α-cristobalite SiO2(101) with 4.9 single silanols per nm², etch step (*CH2)(*O)2SiF + HF(g) + H2O(g) → (*O)2SiF2 + *CH3 + H2O(g) (HF breaking the Si-C back bond, with H2O as the proton's relay; CH2 in place of one of the site's O neighbours), 1.63 nm² cell / r2SCAN+rVV10 / Bader charge of the reacting Si atom at the transition state 3.32 e / Bader charge of the reacting C atom at the transition state -1.38 e / Bader charge of the reacting F atom at the transition state -0.87 e / Bader charge of the reacting O atom at the transition state -1.16 e